Calculated properties

Formula & Symmetry & Case & Functional & Remark & Result \\
\hline
pristine ZrN(100) & - & ordered monolayer of the carboxylic acid C5H10O2 (R-COOH → RCOO* + ½ H2, R = butyl), 4.77 molecules/nm², 1 per cell & rev-vdW-DF2 & not checked against measurements & ΔE$_{rxn}$ per molecule (vs uncoated surface + gas, negative if favourable) -3.18 eV; areal reaction energy ΔE/A (uncoated surface and gas as reference, ΔE < 0 favorable) -15.2 eV/nm²; substrate work function before coating 2.73 eV \\
third transition state in the aqueous cleavage of the Si-Si bond of SiH2F-SiH3 (a cluster model of silicon) by water (helped by NH3) & - & 3 further explicit waters, etchant at 1 mol/L, associative path; at this point: H transfer & B3LYP-D4/C-PCM & - & Si–Si distance to the leaving group 4.129 Å; imaginary frequency magnitude 499 cm-1 \\
antipolar orthorhombic ZrO$_{2}$ (space group Pbca) with substitutional strontium at 3.12% of cation sites, charge-compensating vacancies at 1.56% of O sites and uncompensated vacancies at another 3.12% of O sites & - & fully relaxed Zr$_{31}$SrO$_{61}$ supercell, one special quasi-random structure & r2SCAN+rVV10 & not checked against measurements & total energy difference with respect to the polar Pca2_1 polymorph -12.4 meV per formula unit \\
amorphous In-Ga-Zn oxide (In:Ga:Zn = 1:2:1) & - & O atom (bonded to 3 In and 1 Zn; 3.99 Å from the defect) at interstitial H (charge +1; as a hydroxyl; nearest metals Ga at 2.3 Å, Ga at 2.6 Å, In at 2.7 Å, Ga at 2.8 Å and In at 3.0 Å) & r2SCAN & such values missed their lab check; a learned potential made the glass & ¹⁷O NMR quadrupolar coupling parameter C_Q 2.98 MHz; asymmetry parameter η of the electric field gradient tensor 0.57 \\
MoSi$_{2}$ & #139 & atomic site-swapping disorder, order parameter η = 0.90 (η = 1 ordered, η = 0 random), parallel initial spins, ions fixed at their sites, isotropic average over directions & PBEsol + Kubo-Greenwood & not checked against measurements; the true value may be far higher, owing to localization; the host has few or slow carriers, so it may be off severalfold; relaxed without spin & residual electrical resistivity of the up-spin subband alone (initial moments taken as spin up) 850 μΩ-cm; spin-down residual resistivity (spin antiparallel to the initial moments) 850 μΩ-cm \\
amorphous indium gallium zinc oxide with an atomic ratio of In:Ga:Zn = 3:1:2 & - & O atom (of a hydroxyl; neighbours Zn at 1.92 Å (which has 4 O), Zn at 2.03 Å (5 O), Zn at 2.15 Å (4 O); H at 0.973 Å; 0.97 Å from the defect) at interstitial H (charge +1; as a hydroxyl; nearest metals Zn at 2.4 Å, Zn at 2.5 Å, Zn at 2.7 Å, Zn at 2.8 Å and Ga at 3.1 Å) & r2SCAN & such values missed their lab check; a learned potential made the glass & ¹⁷O NMR quadrupolar coupling parameter C_Q -5.75 MHz; asymmetry parameter η of the electric field gradient tensor 0.71 \\
CH$_{2}$CC* on Al-terminated Ni$_{2}$Al$_{3}$(10-11) & - & - & rev-vdW-DF2 & - & smallest bond length between C of the adsorbate and Al of the surface 1.94 Å; longest C-C bond length in the adsorbate 1.44 Å; d_C–H of the adsorbed species 1.10 Å \\
reaction Ru(Me-amd)(CO)* → Ru(Me-amd)* + CO* on Al/Ru-terminated RuAl(110) & - & Me-amd: N,N'-dimethylacetamidinate & rev-vdW-DF2 & - & TS Ru···C distance (bond cleavage) 2.77 Å; TS imaginary mode frequency with a frozen slab (absolute value) 84 cm-1; net Bader charge of the adsorbate at the transition state -0.94 e; ΔE$_{ZPE}$‡ for the forward reaction -0.05 eV \\
reactant complex of the gas-phase oxygen transfer Ir(C2H4)(acac) + N2O → IrO(C2H4)(acac) + N2 & - & singlet; acac: acetylacetonate & ωB97M-V//ωB97X-D3(BJ) & not checked against measurements; strong spin-orbit coupling is left out & relative enthalpy at 298 K (vs. separated reactants) -127.2 kJ mol⁻¹ \\
aqueous cleavage of the Si-O bond of SiF-O at a corner of the prism Si6O9, on the edge between its two triangles, whose other corners bear H (a cluster model of SiO2) by water (helped by H3PO4) & - & 1 M etchant, 3 more waters treated explicitly, associative channel & PBE0-D3(BJ)/SMD//B3LYP-D4 & this method missed its lab check & activation free energy at 25 °C (largest rise from the reactants or any earlier minimum) 63.7 kJ mol⁻¹; log10 of the reaction rate per bond in 1/s from the Eyring equation at 25 °C with 1 M etchant 1.6 \\
clean (100) surface of germanium with p(2×2) ordering of buckled dimers & - & surface Ge atom (bonded to 3 Ge, and to N of the adsorbate; 0.4 Å below the adsorbate-free surface's top heavy atom) beside the adsorbed product of the step Ta(NMe2)5 → Ta(NMe2)4* + NMe2*, 0.78 nm⁻² coverage & HSE06 ΔSCF on r2SCAN+rVV10 geometries & its lab check passed, but had no case like this; a 3p hole stands in for the 3d one; the product may have lower forms & Ge 3d5/2 binding energy (referenced to the vacuum level of the adsorbate-free surface, calibrated to one measured line) 34.04 eV; XPS chemical shift of Ge 3d5/2 from the substrate component 0.21 eV \\
Mo$_{2}$C & #60 & point defect F$_{i}$, ground-state site, F source gas: F$_{2}$ & RPBE on rescaled r2SCAN geometries & not checked against measurements & solution energy without ZPE correction 1.12 eV; E$_{sol}$ incl. r2SCAN ZPE 1.14 eV \\
amorphous indium gallium zinc oxide with an atomic ratio of In:Ga:Zn = 10:1:1 & - & O atom (bonded to 4 In; 3.94 Å from the defect) at an O vacancy holding one H (charge -1; as H on metal; the missing O was bonded to 4 In; nearest metals In at 2.0 Å, In at 2.4 Å, Zn at 2.6 Å, In at 2.8 Å and In at 2.8 Å) & r2SCAN & such values missed their lab check; a learned potential made the glass; it may ionize in a larger cell; metals trap two of the electrons, and in HSE06 such forms are almost never as stable as charge +1; includes a lasting rearrangement of the glass & ¹⁷O NMR quadrupolar coupling parameter C_Q 2.85 MHz; asymmetry parameter η of the electric field gradient tensor 0.55 \\
monoclinic HfO$_{2}$ & - & point defect Br$_{O}$, charge 0, spin 1/2, on the O site with 3 Hf at a mean 2.08 Å, about C1 symmetry, nucleus: Br with 3 Hf at 2.49 to 2.68 Å and 4 O at 2.60 to 2.84 Å, part of the defect, 2.49 Å from the atom with the most spin & PBEsol on HSE06 geometries & - & quadrupole coupling constant C$_{Q}$ of ⁷⁹Br -86.5 MHz; Voronoi spin population of the atom 0.014 electrons \\
Si–N bond scission in aqueous SiF$_{3}$-N(CH$_{3}$)$_{2}$, a molecular model of SiCN, by H2O with the aid of H$_{3}$PO$_{4}$ & - & 1 M etchant, 3 more waters treated explicitly, associative channel & LC-ωPBE-D3(BJ)/SMD//B3LYP-D4 & this method missed its lab check; rough, as its top isn't a saddle; ωB97M-V's Si-N barriers are far below those from measured etch rates & activation free energy at 25 °C (largest rise from the reactants or any earlier minimum) 66.3 kJ mol⁻¹; log10 of the reaction rate per bond in 1/s from the Eyring equation at 25 °C with 1 M etchant 1.2 \\
amorphous GaZnO_x (Ga/Zn = 2/1) & - & O atom (bonded to 2 Ga and 1 Zn; 3.02 Å from the defect) at an O vacancy holding one H (charge +1; as H on metal; the missing O was bonded to 3 Ga; nearest metals Ga at 1.7 Å, Ga at 2.1 Å, Ga at 3.0 Å, Ga at 3.0 Å and Zn at 3.1 Å) & r2SCAN & such values missed their lab check; a learned potential made the glass & ¹⁷O NMR quadrupolar coupling parameter C_Q 5.87 MHz; asymmetry parameter η of the electric field gradient tensor 0.37 \\
Ir in place of one Si atom 0.5 Å below the Si/Ti-terminated C54-TiSi2(131) surface & - & axes a < b < c, Ir relaxes off the site & rev-vdW-DF2 & metastable, as a structure with a displaced host atom lies lower & height h of Ir above the top atoms of the bare surface -0.50 Å; Ir off-centering distance 1.47 Å; d$_{min}$(Ir–Si) 2.33 Å; d$_{min}$(Ir–Ti) 2.52 Å; QTAIM charge of Ir -1.80 e; maximal displacement magnitude among host atoms 1.02 Å \\
wurtzite BeO & P63mc & Bi on Be's site & HSE06 & spin-orbit coupling matters here, and is left out; a charge may not be stable; the host's gap may be too narrow & trap level E$_{t}$ − E$_{v}$ (−/2−) 7.61 eV; trap depth E$_{c}$ − E$_{t}$ (−/2−) 1.96 eV; trap level E$_{t}$ − E$_{v}$ (2−/3−) 7.83 eV; trap depth E$_{c}$ − E$_{t}$ (2−/3−) 1.73 eV \\
HCOOH adsorbed on fluorinated bixbyite Y2O3(111), with 3.1 bridging F per nm² & - & coverage 0.52 per nm², reacted: split into CHO2 (on Y) and H (on O), 1 O-H bond opened & RPBE-D3//r2SCAN+rVV10 & not checked against measurements; other products may be lower & adsorption energy of the reacted state relative to the gas-phase molecule (negative if exothermic) -2.21 eV \\
decomposition of adsorbed Mo(NH$_{3}$)P(PF$_{3}$) to adsorbed MoP(PF$_{3}$) and NH$_{3}$ over the Mo/N-terminated (001) surface of β-Mo$_{2}$N & - & - & rev-vdW-DF2 & - & TS Mo···N distance (bond cleavage) 2.85 Å; TS imaginary mode frequency with a frozen slab (absolute value) 225 cm-1; net Bader charge of the adsorbate at the transition state -0.86 e; ΔE$_{ZPE}$‡ for the forward reaction -0.06 eV \\
amorphous indium gallium zinc oxide with an atomic ratio of In:Ga:Zn = 3:1:1 & - & In atom (bonded to 6 O; 2.71 Å from the defect) at an O vacancy holding two H (charge +2; as one H on metal and a hydroxyl; the missing O was bonded to 4 In; nearest metals In at 2.1 Å, In at 2.5 Å, In at 2.6 Å, In at 3.1 Å and In at 3.7 Å) & r2SCAN & such values missed their lab check, which had only other elements; a learned potential made the glass; the sign means little, as η is near 1 & ¹¹⁵In C_Q 216 MHz; asymmetry parameter η of the electric field gradient tensor 0.95 \\
Al(CH$_{3}$)$_{2}$Cl(ads) → Al(CH$_{3}$)$_{2}$(ads) + Cl(ads) on Al$_{3}$Ta(110) (Al termination, C precoverage 8.6 nm⁻²) & - & slab area 1.4 × 10⁻¹⁴ cm² per cell & RPBE//rev-vdW-DF2 & the layer has a lower arrangement that the search missed; the surface itself rearranges; may include a further rebuilding of the surface; the clean surface was searched harder than the layer; the clean surface's value is doubtful; further bonds break past the saddle & E$_{TS}$(covered) − E$_{TS}$(clean), both relative to the gas phase -1.60 eV \\
ordered Hf$_{0.5}$Zr$_{0.5}$O$_{2}$ & #7 & point defect Ge$_{Hf}$, net magnetization 1 μB (q = -1), 0 μB (q = -2) & HSE06 + one-dimensional multiphonon theory & one charge is never the lowest (negative U); such values missed their lab check badly, and real capture can be far faster & electron capture cross-section σ$_{n}$ at 300 K via direct multiphonon emission, defect charge q = -1 before capture 8.3e-19 cm²; electron capture cross-section σ$_{n}$ at 150 K via direct multiphonon emission, defect charge q = -1 before capture 1.4e-19 cm²; electron capture cross-section σ$_{n}$ at 450 K via direct multiphonon emission, defect charge q = -1 before capture 2.4e-18 cm²; electron trapping coefficient at 300 K via direct multiphonon emission, trap charge state -1 prior to capture 7.2e-12 cm³/s; E$_{σ}$ for electron capture near 300 K, initial charge state q = -1 0.07 eV \\
normal Si-O bond close to the Si(001)/HfSiO$_{4}$ interface & - & 0.1 Å into the Si from interface 1, the upper (001) face of Si against HfSiO4, total charge 0, reaction: Si-O + HF → Si-F + H-O & RPBE & one path at one site in one model; no saddle lies above both ends; not checked against measurements & forward activation energy 1.67 eV \\